First-principles data

crystal, space group, system, functional, remark, theoretical energy band gap [eV]
Ca5S4Se, C2/m, -, mTASK, -, 4.08
ordered GaTe₀.₅S₀.₅, P6₃mc, -, HSE06+D3, -, 1.46
NiAu₂Ag, Cm, -, HISS, -, 0.00
Fe₂GaV, Fm3̄m, -0.75% (001) biaxial strain, r2SCAN meta-GGA, doubtful: the gap is so narrow that the bands may be crossed or inverted, 0.06